First-principles data

ordered Mg0.5Zn0.5Sn3O4, freestanding sheet; DFT-PBE (remark: doubtful); E_vac − E_CBM: 2.7 eV
InAs, (110) film, about 13 Å thick, with P for the outermost As; DFT-PBEsol; E_vac − E_CBM: 4.4 eV
zincblende GaSb [F-43m, cubic], (110) face, film 10.8 angstroms in thickness; DFT-HSE06; E_vac − E_CBM: 3.8 eV [measured: electron affinity = 4.06 eV (single crystal, (110) face, photoelectric threshold minus gap)]
ordered PtSe0.25S1.75 [P3m1, trigonal], freestanding sheet, 1-layer-thick film; DFT (LDA) (remark: doubtful); E_vac − E_CBM: 4.9 eV